Si–N bond cleavage by aqueous HF₂⁻ in the silicon nitride cluster model Si(OH)₃-NH₂ (associative pathway, 2 additional explicit waters, etchant concentration 1 mol/L) was studied in r2SCAN-D4/SMD//B3LYP-D4 (remark: this method missed its lab check; the change with temperature is unreliable; ωB97M-V's Si-N barriers are far below those from measured etch rates), where its log10 of the pseudo-first-order Eyring rate constant per bond in s⁻¹ at 80 °C and 1 mol/L etchant equals 7.1.

the aqueous-phase reaction of HF₂⁻ with Ge(GeH₃)(OH)₂-GeH₃ (Ge cluster model) that breaks the Ge-Ge bond (associative pathway, 4 additional explicit waters, etchant concentration 1 mol/L) was studied in ωB97M-V/C-PCM//B3LYP-D4 (remark: this method missed its lab check; the change with temperature is unreliable; ωB97M-V's barriers for Ge and SiGe are far above those from measured etch rates), where its log10 of the pseudo-first-order Eyring rate constant per bond in s⁻¹ at 80 °C and 1 mol/L etchant equals -5.4.

Within PBE0-D3(BJ)/SMD//B3LYP-D4, hydrolytic cleavage of the tin–oxygen bond of the SnO₂ model compound Sn(OH)₂F-OSn(OH)₃ by H₃O⁺ in aqueous acid (hydrolysis reaction, 3 additional explicit waters, etchant concentration 1 mol/L) (remark: this method missed its lab check; the change with temperature is unreliable; the metal has fewer neighbors than in many solids, so may react far more easily than its film; the metal may hold too few waters; ωB97M-V's barriers on metals are below measured ones; forms with a further bridge, which can be much lower, were left out) is found to have a log10 of the pseudo-first-order Eyring rate constant per bond in s⁻¹ at 80 °C and 1 mol/L etchant of 5.7 and a log10 of the pseudo-first-order Eyring rate constant per bond in s⁻¹ at 160 °C and 1 mol/L etchant of 6.9.

Ge–O scission in GeH₃-OH(aq) by F⁻(aq) (associative pathway, 3 additional explicit waters, etchant concentration 1 mol/L) was studied in ωB97M-V/C-PCM//B3LYP-D4 (remark: this method missed its lab check; rough, as its top isn't a saddle), where its log10 of the pseudo-first-order Eyring rate constant per bond in s⁻¹ at 25 °C and 1 mol/L etchant equals -3.9.

Within PBE0-D3(BJ)/SMD//B3LYP-D4, Ta-O bond breaking by OH⁻(aq) in Ta₂O₅ modeled as a TaO(OH)₂-OTaO(OH)₂ cluster (hydrolysis route, +1 explicit H2O, 1 M etchant) (remark: this method missed its lab check; the change with temperature is unreliable; the metal has fewer neighbors than in many solids, so may react far more easily than its film; the metal may hold too few waters; with so few waters the barrier may be far off; ωB97M-V's barriers on metals are below measured ones; forms with a further bridge, which can be much lower, were left out) is found to have a log10 of the pseudo-first-order Eyring rate constant per bond in s⁻¹ at 80 °C and 1 mol/L etchant of 6.9.

Within PBE0-D3(BJ)/SMD//B3LYP-D4, NH₃-assisted H₂O₂ oxidation of the Si–H bond in Si(SiH₃)(OH)₂-H in water (Si cluster model) (3 extra explicit H2O, preassociated etchant at 1 mol/L, multistep oxidation) (remark: this method missed its lab check; the change with temperature is unreliable) is found to have a decadic logarithm of the Eyring–Polanyi rate per bond in s⁻¹ at 80 °C with the pre-formed etchant complex at 1 mol dm⁻³ of 2.8.

Within PBE0-D3(BJ)/SMD//B3LYP-D4, the hydrolytic cleavage of the Si–N bond of SiF₂-NH in the cyclic silicon nitride cluster SiF₂NH(SiH₂NH)₃ by aqueous acid (H₃O⁺) (associative pathway, 3 additional explicit waters, etchant concentration 1 mol/L) (remark: this method missed its lab check; the change with temperature is unreliable; ωB97M-V's Si-N barriers are far below those from measured etch rates) is found to have a log10 of the pseudo-first-order Eyring rate constant per bond in s⁻¹ at 80 °C and 1 mol/L etchant of 3.8 and a log10 of the pseudo-first-order Eyring rate constant per bond in s⁻¹ at 160 °C and 1 mol/L etchant of 3.8.

Si-O bond breaking by OH⁻(aq) in SiO₂ modeled as a SiF₃-OSiH₃ cluster (associative pathway, 2 additional explicit waters, etchant concentration 1 mol/L) was studied in PBE0-D3(BJ)/SMD//B3LYP-D4 (remark: this method missed its lab check; the change with temperature is unreliable), where its log10 of the pseudo-first-order Eyring rate constant per bond in s⁻¹ at 80 °C and 1 mol/L etchant equals 2.3.

Hf–O bond cleavage in Hf(OH)F₂-OHf(OH)₃ (a cluster model of HfO₂) by H₂O₂ in aqueous solution with the reagent's O–O bond left intact (explicit solvation by 3 further H2O, 1 mol dm⁻³ etchant, mechanism in which the metal first coordinates the new ligand) was studied in PBE0-D3(BJ)/SMD//B3LYP-D4 (remark: this method missed its lab check; the change with temperature is unreliable; the metal has fewer neighbors than in many solids, so may react far more easily than its film; the metal may hold too few waters; ωB97M-V's barriers on metals are below measured ones; forms with a further bridge, which can be much lower, were left out), where its log10 of the pseudo-first-order Eyring rate constant per bond in s⁻¹ at 80 °C and 1 mol/L etchant equals 3.9.

HF-mediated Zn–S bond scission in the ZnS model cluster Zn(OH)(H₂O)₂-SH in water (explicit solvation by 3 further H2O, 1 mol dm⁻³ etchant, mechanism in which the metal first coordinates the new ligand) was studied in LC-ωPBE-D3(BJ)/SMD//B3LYP-D4 (remark: this method missed its lab check; the change with temperature is unreliable; the metal has fewer neighbors than in many solids, so may react far more easily than its film; the metal may hold too few waters; ωB97M-V's barriers on metals are below measured ones), where its log10 of the pseudo-first-order Eyring rate constant per bond in s⁻¹ at 80 °C and 1 mol/L etchant equals 1.7.

Within LC-ωPBE-D3(BJ)/SMD//B3LYP-D4, the aqueous oxidation of the Si-Si bond of Si(OH)3-SiH2CH3 (a cluster model of carbon-doped silicon) by peracetic acid (stepwise oxidative pathway, 1 M etchant, 3 added explicit waters) (remark: this method missed its lab check; the change with temperature is unreliable) is found to have a log10 of the pseudo-first-order Eyring rate constant per bond in s⁻¹ at 80 °C and 1 mol/L etchant of -2.2.

the OH⁻-induced splitting of the Si–Si linkage in Si(SiH₃)₃-SiH₃ (a molecular model of silicon) in water with N(CH₃)₄⁺ present (3 extra explicit H2O, [preassociated etchant] = 1 M, associative mechanism) was studied in r2SCAN-D4/SMD//B3LYP-D4 (remark: this method missed its lab check; the change with temperature is unreliable), where its decadic logarithm of the Eyring–Polanyi rate per bond in s⁻¹ at 80 °C with the pre-formed etchant complex at 1 mol dm⁻³ equals 1.7.

Within ωB97M-V/C-PCM//B3LYP-D4, aqueous-phase oxidation by H₂SO₅ of the Si-H bond in silicon modeled as a Si(SiH₃)F₂-H cluster (3 extra explicit H2O, preassociated etchant at 1 mol/L, multistep oxidation) (remark: this method missed its lab check; the change with temperature is unreliable) is found to have a decadic logarithm of the Eyring–Polanyi rate per bond in s⁻¹ at 80 °C with the pre-formed etchant complex at 1 mol dm⁻³ of -5.3 and a decadic logarithm of the Eyring–Polanyi rate per bond in s⁻¹ at 130 °C with the pre-formed etchant complex at 1 mol dm⁻³ of -4.2.

Within DLPNO-CCSD(T)/CBS//B3LYP-D4 plus ωB97M-V/SMD solvation, the Si-N cleavage reaction in the SiN_x wet etch by aqueous NH₃ (model cluster Si(OH)₃-NH₂) (associative pathway, 3 additional explicit waters, etchant concentration 1 mol/L) (remark: this method missed its lab check; the change with temperature is unreliable; ωB97M-V's Si-N barriers are far below those from measured etch rates) is found to have a log10 of the pseudo-first-order Eyring rate constant per bond in s⁻¹ at 80 °C and 1 mol/L etchant of 3.0.

neutral hydrolysis in water of the Si–C linkage in SiF₃–C₆H₅ (cluster model of a low-k film as made or after plasma exposure) (3 additional explicit water molecules, pure water, associative mechanism) was studied in ωB97M-V/C-PCM//B3LYP-D4 (remark: this method missed its lab check; the change with temperature is unreliable), where its common logarithm of the transition-state theory (TST) rate per bond per second in pure water at 80 °C equals -7.4 and its common logarithm of the transition-state theory (TST) rate per bond per second in pure water at 160 °C equals -5.2.

Within r2SCAN-D4/SMD//B3LYP-D4, Si-N bond breaking by H2O (H₃PO₄-assisted, aqueous, Si3N4 cluster model SiF₃-NHSi(OH)₃) (associative pathway, 3 additional explicit waters, etchant concentration 1 mol/L) (remark: this method missed its lab check; the change with temperature is unreliable; ωB97M-V's Si-N barriers are far below those from measured etch rates) is found to have a log10 of the pseudo-first-order Eyring rate constant per bond in s⁻¹ at 80 °C and 1 mol/L etchant of 4.3 and a log10 of the pseudo-first-order Eyring rate constant per bond in s⁻¹ at 160 °C and 1 mol/L etchant of 5.8.

F⁻ cleavage of Si-C in Si(OH)₃-C₆H₅(aq), a cluster model of a low-κ film as made or after plasma (associative pathway, 3 additional explicit waters, etchant concentration 1 mol/L) was studied in PBE0-D3(BJ)/SMD//B3LYP-D4 (remark: this method missed its lab check; the change with temperature is unreliable), where its log10 of the pseudo-first-order Eyring rate constant per bond in s⁻¹ at 80 °C and 1 mol/L etchant equals -8.6.

the aqueous cleavage of the Si-H bond of SiH2(NH2)-H (a cluster model of hydrogen-rich nitride or polysilazane) by HF2⁻ (3 further explicit waters, etchant at 1 mol/L, associative path) was studied in DLPNO-CCSD(T)/CBS//B3LYP-D4 plus ωB97M-V/SMD solvation (remark: this method missed its lab check; the change with temperature is unreliable; probably overstates the barrier, as another protonated group would leave first), where its log10 of the pseudo-first-order Eyring rate constant per bond in s⁻¹ at 80 °C and 1 mol/L etchant equals 2.0.

Within PBE0-D3(BJ)/SMD//B3LYP-D4, H₃PO₄-mediated Si–N bond scission in the SiCN model cluster Si(OH)₃-N(CH₃)SiH₃ in water (associative pathway, 3 additional explicit waters, etchant concentration 1 mol/L) (remark: this method missed its lab check; the change with temperature is unreliable; ωB97M-V's Si-N barriers are far below those from measured etch rates) is found to have a log10 of the pseudo-first-order Eyring rate constant per bond in s⁻¹ at 80 °C and 1 mol/L etchant of 6.4 and a log10 of the pseudo-first-order Eyring rate constant per bond in s⁻¹ at 160 °C and 1 mol/L etchant of 5.5.

Within DLPNO-CCSD(T)/CBS//B3LYP-D4 plus ωB97M-V/SMD solvation, F⁻-induced W–O bond scission in the WO₃ model cluster WO₂(OH)-OWO₂OH in water (explicit solvation by 3 further H2O, 1 mol dm⁻³ etchant, mechanism in which the metal first coordinates the new ligand) (remark: this method missed its lab check; the change with temperature is unreliable; rough, as its top isn't a saddle; the metal has fewer neighbors than in many solids, so may react far more easily than its film; the metal may hold too few waters; ωB97M-V's barriers on metals are below measured ones; forms with a further bridge, which can be much lower, were left out) is found to have a log10 of the pseudo-first-order Eyring rate constant per bond in s⁻¹ at 80 °C and 1 mol/L etchant of 5.8.

the aqueous oxidation of the Si-Si bond of SiF3-Si(GeH3)3 (a cluster model of SiGe) by H2O2 (3 further explicit waters, etchant at 1 mol/L, multistep oxidation) was studied in LC-ωPBE-D3(BJ)/SMD//B3LYP-D4 (remark: this method missed its lab check; the change with temperature is unreliable), where its log10 of the pseudo-first-order Eyring rate constant per bond in s⁻¹ at 80 °C and 1 mol/L etchant equals -1.8.

Within r2SCAN-D4/SMD//B3LYP-D4, the aqueous oxidation of the Ge-H bond of Ge(GeH3)(SiH3)2-H (a cluster model of SiGe) by H2O2 (3 further explicit waters, etchant at 1 mol/L, one-step oxidation) (remark: this method missed its lab check; the change with temperature is unreliable; B3LYP-D4 and ωB97M-V disagree, so the saddle may be misplaced; ωB97M-V's barriers for Ge and SiGe are far above those from measured etch rates) is found to have a log10 of the pseudo-first-order Eyring rate constant per bond in s⁻¹ at 80 °C and 1 mol/L etchant of -1.2.

Within PBE0-D3(BJ)/SMD//B3LYP-D4, the aqueous cleavage of the Si-N bond of Si(SiH3)3-NHSiH3 (a cluster model of silicon-rich nitride) by OH⁻ (3 further explicit waters, etchant at 1 mol/L, associative path) (remark: this method missed its lab check; the change with temperature is unreliable; ωB97M-V's Si-N barriers are far below those from measured etch rates) is found to have a log10 of the pseudo-first-order Eyring rate constant per bond in s⁻¹ at 80 °C and 1 mol/L etchant of 1.5.

Within PBE0-D3(BJ)/SMD//B3LYP-D4, the aqueous cleavage of the Y-O bond of YF2(H2O)-OY(OH)2(H2O) (a cluster model of Y2O3) by HCl (3 further explicit waters, etchant at 1 mol/L, its parts already together, a path on which the metal first binds the new group) (remark: this method missed its lab check; the change with temperature is unreliable; the metal has fewer neighbors than in many solids, so may react far more easily than its film; the metal may hold too few waters; ωB97M-V's barriers on metals are below measured ones; forms with a further bridge, which can be much lower, were left out) is found to have a decadic logarithm of the Eyring–Polanyi rate per bond in s⁻¹ at 80 °C with the pre-formed etchant complex at 1 mol dm⁻³ of 7.8.